Calculated properties

We ran LDA on Ni substituting for Co in Sc3CoIn (P63/mmc) (1 in 6) and found that its electronic density of states near the Fermi level (within about 0.4 eV) is 0.890 states/eV per atom.